orthorhombic Y2RhSi in Amm2 by r²SCAN → 44 component of the elastic stiffness tensor in Voigt notation 35.6 GPa, 55 component of the elastic stiffness tensor in Voigt notation 34.9 GPa, 66 component of the elastic stiffness tensor in Voigt notation 43.7 GPa
triclinic lithium cadmium borate (LiCdBO3) in P-1 by r²SCAN → 24 component of the elastic stiffness tensor in Voigt notation 12.1 GPa, 25 component of the elastic stiffness tensor in Voigt notation 2.6 GPa, 26 component of the elastic stiffness tensor in Voigt notation 3.8 GPa, 34 component of the elastic stiffness tensor in Voigt notation 2.6 GPa, 35 component of the elastic stiffness tensor in Voigt notation 2.4 GPa, 36 component of the elastic stiffness tensor in Voigt notation 6.2 GPa
orthorhombic IrPd5 in Cmmm by r²SCAN → 11 component of the elastic stiffness tensor in Voigt notation 267 GPa, 12 component of the elastic stiffness tensor in Voigt notation 169 GPa, 13 component of the elastic stiffness tensor in Voigt notation 173 GPa, 22 component of the elastic stiffness tensor in Voigt notation 255 GPa, 23 component of the elastic stiffness tensor in Voigt notation 171 GPa, 33 component of the elastic stiffness tensor in Voigt notation 260 GPa
tetragonal Hg2SnSe4 in I-4 by r2SCAN+rVV10 → 11 component of the elastic stiffness tensor in Voigt notation 49.8 GPa, 12 component of the elastic stiffness tensor in Voigt notation 34.0 GPa, 13 component of the elastic stiffness tensor in Voigt notation 27.1 GPa, 33 component of the elastic stiffness tensor in Voigt notation 43.9 GPa, 44 component of the elastic stiffness tensor in Voigt notation 20.5 GPa, 66 component of the elastic stiffness tensor in Voigt notation 28.4 GPa
monoclinic Ba2P7Br in P21/m by r2SCAN+rVV10 → 44 component of the elastic stiffness tensor in Voigt notation 18.0 GPa, 55 component of the elastic stiffness tensor in Voigt notation 23.6 GPa, 66 component of the elastic stiffness tensor in Voigt notation 18.4 GPa, 15 component of the elastic stiffness tensor in Voigt notation -2.9 GPa, 25 component of the elastic stiffness tensor in Voigt notation -1.9 GPa, 35 component of the elastic stiffness tensor in Voigt notation -0.5 GPa
monoclinic K2Pt(CN)4I2 in P21/c by r²SCAN → 46 component of the elastic stiffness tensor in Voigt notation -0.9 GPa
MgInF3 in C2/m by r2SCAN+rVV10 → 46 component of the elastic stiffness tensor in Voigt notation 3.9 GPa
orthorhombic Y2Ga4Al3 in Cmce by r²SCAN → 44 component of the elastic stiffness tensor in Voigt notation 38.3 GPa, 55 component of the elastic stiffness tensor in Voigt notation 45.9 GPa, 66 component of the elastic stiffness tensor in Voigt notation 50.4 GPa
orthorhombic LaPt4Ga in Cmmm by r²SCAN → 11 component of the elastic stiffness tensor in Voigt notation 240 GPa, 12 component of the elastic stiffness tensor in Voigt notation 121 GPa, 13 component of the elastic stiffness tensor in Voigt notation 135 GPa, 22 component of the elastic stiffness tensor in Voigt notation 252 GPa, 23 component of the elastic stiffness tensor in Voigt notation 128 GPa, 33 component of the elastic stiffness tensor in Voigt notation 306 GPa
Sr3YIn4 in P4/mmm by r²SCAN → 11 component of the elastic stiffness tensor in Voigt notation 47.8 GPa, 12 component of the elastic stiffness tensor in Voigt notation 30.6 GPa, 13 component of the elastic stiffness tensor in Voigt notation 30.8 GPa, 33 component of the elastic stiffness tensor in Voigt notation 47.0 GPa, 44 component of the elastic stiffness tensor in Voigt notation 34.4 GPa, 66 component of the elastic stiffness tensor in Voigt notation 36.5 GPa
orthorhombic LaIrAl4 in Pmma by r²SCAN → 44 component of the elastic stiffness tensor in Voigt notation 70.6 GPa, 55 component of the elastic stiffness tensor in Voigt notation 45.0 GPa, 66 component of the elastic stiffness tensor in Voigt notation 87.5 GPa
C6H4BO2Cl in C2/c by r2SCAN+rVV10 → 11 component of the elastic stiffness tensor in Voigt notation 27.5 GPa, 12 component of the elastic stiffness tensor in Voigt notation 2.6 GPa, 13 component of the elastic stiffness tensor in Voigt notation 3.0 GPa, 22 component of the elastic stiffness tensor in Voigt notation 43.2 GPa, 23 component of the elastic stiffness tensor in Voigt notation 3.4 GPa, 33 component of the elastic stiffness tensor in Voigt notation 20.5 GPa
orthorhombic BaBi5 in Immm by r2SCAN+rVV10 → 11 component of the elastic stiffness tensor in Voigt notation 60.5 GPa, 12 component of the elastic stiffness tensor in Voigt notation 27.8 GPa, 13 component of the elastic stiffness tensor in Voigt notation 42.5 GPa, 22 component of the elastic stiffness tensor in Voigt notation 62.3 GPa, 23 component of the elastic stiffness tensor in Voigt notation 19.9 GPa, 33 component of the elastic stiffness tensor in Voigt notation 50.2 GPa
PbV2(P2O7)2 in P-1 by r2SCAN+U → 45 component of the elastic stiffness tensor in Voigt notation 16.6 GPa, 46 component of the elastic stiffness tensor in Voigt notation 8.9 GPa, 56 component of the elastic stiffness tensor in Voigt notation 14.4 GPa
monoclinic Y5S6 in C2/m by r²SCAN → 11 component of the elastic stiffness tensor in Voigt notation 142 GPa, 12 component of the elastic stiffness tensor in Voigt notation 37.7 GPa, 13 component of the elastic stiffness tensor in Voigt notation 54.4 GPa, 22 component of the elastic stiffness tensor in Voigt notation 143 GPa, 23 component of the elastic stiffness tensor in Voigt notation 54.7 GPa, 33 component of the elastic stiffness tensor in Voigt notation 125 GPa
tetragonal Ba4Mg3Au in P4/mmm by r²SCAN → 11 component of the elastic stiffness tensor in Voigt notation 31.8 GPa, 12 component of the elastic stiffness tensor in Voigt notation 12.8 GPa, 13 component of the elastic stiffness tensor in Voigt notation 16.0 GPa, 33 component of the elastic stiffness tensor in Voigt notation 27.5 GPa, 44 component of the elastic stiffness tensor in Voigt notation 13.3 GPa, 66 component of the elastic stiffness tensor in Voigt notation 15.7 GPa
monoclinic Ba3Pt2Zn4 in C2/m by r²SCAN → 44 component of the elastic stiffness tensor in Voigt notation 11.0 GPa, 55 component of the elastic stiffness tensor in Voigt notation 14.9 GPa, 66 component of the elastic stiffness tensor in Voigt notation 13.1 GPa, 15 component of the elastic stiffness tensor in Voigt notation -2.6 GPa, 25 component of the elastic stiffness tensor in Voigt notation -8.6 GPa, 35 component of the elastic stiffness tensor in Voigt notation -1.7 GPa
C24H20N4O4 in P-1 by r2SCAN+rVV10 → 45 component of the elastic stiffness tensor in Voigt notation 7.1 GPa, 46 component of the elastic stiffness tensor in Voigt notation -1.7 GPa, 56 component of the elastic stiffness tensor in Voigt notation -0.9 GPa
trigonal silver telluride (Ag2Te) in P-3m1 by r2SCAN+rVV10 → 11 component of the elastic stiffness tensor in Voigt notation 96.9 GPa, 12 component of the elastic stiffness tensor in Voigt notation 60.6 GPa, 13 component of the elastic stiffness tensor in Voigt notation 18.0 GPa, 33 component of the elastic stiffness tensor in Voigt notation 37.1 GPa, 44 component of the elastic stiffness tensor in Voigt notation 7.9 GPa, 14 component of the elastic stiffness tensor in Voigt notation 10.2 GPa
La2IrCu in P21/m by r²SCAN → 44 component of the elastic stiffness tensor in Voigt notation 11.6 GPa, 55 component of the elastic stiffness tensor in Voigt notation 16.4 GPa, 66 component of the elastic stiffness tensor in Voigt notation 29.3 GPa, 15 component of the elastic stiffness tensor in Voigt notation -0.8 GPa, 25 component of the elastic stiffness tensor in Voigt notation 2.8 GPa, 35 component of the elastic stiffness tensor in Voigt notation 0.5 GPa
Y3Ge5 in Fdd2 by r²SCAN → 11 component of the elastic stiffness tensor in Voigt notation 157 GPa, 12 component of the elastic stiffness tensor in Voigt notation 30.2 GPa, 13 component of the elastic stiffness tensor in Voigt notation 45.1 GPa, 22 component of the elastic stiffness tensor in Voigt notation 142 GPa, 23 component of the elastic stiffness tensor in Voigt notation 53.1 GPa, 33 component of the elastic stiffness tensor in Voigt notation 152 GPa
YCl4 in C2/m by r2SCAN+rVV10 → 44 component of the elastic stiffness tensor in Voigt notation 4.0 GPa, 55 component of the elastic stiffness tensor in Voigt notation 3.1 GPa, 66 component of the elastic stiffness tensor in Voigt notation 4.6 GPa, 15 component of the elastic stiffness tensor in Voigt notation -4.8 GPa, 25 component of the elastic stiffness tensor in Voigt notation -0.3 GPa, 35 component of the elastic stiffness tensor in Voigt notation 0.3 GPa
monoclinic BaMg11Zn in C2/m by r²SCAN → 44 component of the elastic stiffness tensor in Voigt notation 37.7 GPa, 55 component of the elastic stiffness tensor in Voigt notation 20.5 GPa, 66 component of the elastic stiffness tensor in Voigt notation 19.8 GPa, 15 component of the elastic stiffness tensor in Voigt notation -0.1 GPa, 25 component of the elastic stiffness tensor in Voigt notation -4.8 GPa, 35 component of the elastic stiffness tensor in Voigt notation 1.7 GPa
monoclinic CuV3(PO4)4 in Pm by r2SCAN+U → 44 component of the elastic stiffness tensor in Voigt notation 52.5 GPa, 55 component of the elastic stiffness tensor in Voigt notation 43.4 GPa, 66 component of the elastic stiffness tensor in Voigt notation 30.8 GPa, 15 component of the elastic stiffness tensor in Voigt notation 0.5 GPa, 25 component of the elastic stiffness tensor in Voigt notation 2.7 GPa, 35 component of the elastic stiffness tensor in Voigt notation 8.0 GPa